First-principles data

With r2SCAN+rVV10, we obtain for an N atom (in C6H18N3Ta; bonded to 2 C and Ta; one of 3 alike) of the adsorbed product of the step O-Ta(NMe2)4* + H → O-Ta(NMe2)3* + HNMe2 (earlier: Ta(NMe2)5 binds at O-H and loses NMe2 as HNMe2) on low-cristobalite SiO2 (101) facet terminated by single silanols at 4.9/nm² (surface concentration Γ = 0.61 nm⁻²) (remark: the product may have lower forms) a length of the N–C bond of 1.45 angstrom, a length of the N–Ta bond of 1.97 angstrom and a height relative to the topmost heavy atom of the surface before adsorption of 3.2 angstrom. Calculations on an N atom (bonded to C and Mo; accepting an H bond from O; one of 2 alike) of intact adsorbed Mo(NtBu)2(NMe2)2 on amorphous Al2O3 bearing 7.2 OH groups per square nanometer (surface concentration Γ = 0.45 nm⁻²) with r2SCAN+rVV10 (remark: one small patch, and a learned potential made the glass; the surface is metastable, as it has a lower form; at best metastable, as a reacted form is lower; a bond of the surface opens) yield a length of the N–C bond of 1.46 angstrom, a length of the N–Mo bond of 1.77 angstrom, a H···acceptor distance of the hydrogen bond accepted from O of 1.87 angstrom and a height relative to the topmost heavy atom of the surface before adsorption of 1.3 angstrom.